Simulation summary

Q: What does r²SCAN give for cubic Li2S (110) (d_slab = 10.1 Å)?
A: The theoretical smallest direct gap is 3.994 eV.

Q: What does r²SCAN give for chalcopyrite As2GaIn (110) (d_slab = 8.3 Å)?
A: The theoretical smallest direct gap is 1.376 eV.
In the lab, Ga0.5In0.5As (alloy, F-43m) shows a band gap of 0.72 eV (polycrystal, 300 K, direct, n = 5e16 to 2.5e18 cm-3, photoconductivity).

Q: What does HSE give for the (001) surface of CaZnO2 (Pnma) (16.0 Å film)?
A: The theoretical smallest direct gap is 3.255 eV.

Q: What does r²SCAN+D4 give for a sheet of CaSb2F12 (C2) (2 layers)?
A: The theoretical smallest direct gap is 5.930 eV.